Calculated properties

gallium nitride (GaN), manganese–vacancy complex (MnGa–VGa), +1 charge state, S = 2, near-C1 symmetry
functional: DD-PBE0 on HSE06 geometries
remark: a state with opposed spins is lower; the ground state is unsure
net spin on all the Ga atoms: 0.07 electrons
net spin on all the Mn atoms: 2.04 electrons
net spin on all the N atoms: 1.89 electrons

rutile tin dioxide [#136], gallium–niobium complex (GaSn–NbSn), q = +1, S = 1/2, approximate Cs symmetry
functional: DD-PBE0 on HSE06 geometries
net spin on all the Ga atoms: -0.01 electrons
net spin on all the Nb atoms: 0.00 electrons
net spin on all the O atoms: 1.02 electrons
net spin on all the Sn atoms: -0.01 electrons

β-Ga2O3 [C2/m], Pd on Ga's site, charge 0, spin 1/2, on the Ga site with 6 O at a mean 2.00 Å, about C1 symmetry
functional: DD-PBE0 on HSE06 geometries
net spin on all the Ga atoms: 0.01 electrons
net spin on all the O atoms: 0.36 electrons
net spin on all the Pd atoms: 0.64 electrons

magnesium oxide (MgO), gallium–hydrogen complex (Ga_Mg–H_i), defect charge +1, spin state S = 1/2, local symmetry close to C_4v
functional: r2SCAN on HSE06 geometries
remark: this charge is never the stable one
net spin on all the Ga atoms: 0.20 electrons
net spin on all the H atoms: 0.26 electrons
net spin on all the Mg atoms: 0.04 electrons
net spin on all the O atoms: 0.50 electrons

gallium phosphide (GaP), niobium incorporated on the gallium sublattice (NbGa), spin-1/2 center with net charge +1 and nearly D2d geometry
functional: r2SCAN on HSE06 geometries
net spin on all the Ga atoms: 0.13 electrons
net spin on all the Nb atoms: 0.79 electrons
net spin on all the P atoms: 0.07 electrons

monoclinic zirconium dioxide, gallium–gallium complex (GaZr–GaZr), q = -1, S = 1/2, approximately C1 symmetry
functional: HSE06 hybrid DFT
remark: this charge is never the stable one
net spin on all the Ga atoms: -0.01 electrons
net spin on all the O atoms: 1.02 electrons
net spin on all the Zr atoms: -0.01 electrons